{"compound": "bare (110) face of tungsten", "system": "reaction HfCp(NMe2)3 → C11H22HfN3* + H* (by C-H scission; HfCp(NMe2)3 = (cyclopentadienyl)tris(dimethylamido)hafnium) at a full inhibitor layer of HCOOH (bound by HCOOH → CHO2* + ½ H2; 7.4 per nm²), 1.48 nm² supercell, gas pressure 10 Pa", "method": "transition-state theory on optB88-vdW//r²SCAN+rVV10", "remark": "not checked against measurements; the inhibitors move aside, over an unknown barrier; with estimated vibrations", "kB T² d ln k/dT for the reaction from the adsorbed state at 250 °C [eV]": 1.23, "log10(k/s⁻¹) from the adsorbed state at 250 °C": 1.2, "log10 of the reverse rate constant in s⁻¹ at 250 °C": 7.7, "log10 of the fraction of impinging molecules that react at 250 °C": -12.5}
{"compound": "amorphous SiO2 with 4.1 OH per nm²", "system": "reaction O-H* + HfCp(OMe)3 → O-Hf(C5H5)(OMe)2* + MeOH (HfCp(OMe)3 = (cyclopentadienyl)trimethoxohafnium) at a full inhibitor layer of (dimethylamino)trimethylsilane (bound by SiMe3(NMe2) + H* → SiC3H9* + C2H7N; 2.8 per nm²), 1.45 nm² cell, gas at 10 Pa", "method": "transition-state theory on rev-vdW-DF2//r²SCAN+rVV10", "remark": "not checked against measurements; one patch of a glass that a learned potential made; the slab has a lower form; with estimated vibrations", "kB T² d ln k/dT for the reaction from the adsorbed state at 250 °C [eV]": 1.41, "log10(k/s⁻¹) from the adsorbed state at 250 °C": -6.4, "log10 of the reverse rate constant in s⁻¹ at 250 °C": 10.4, "log10 of the fraction of impinging molecules that react at 250 °C": -20.2}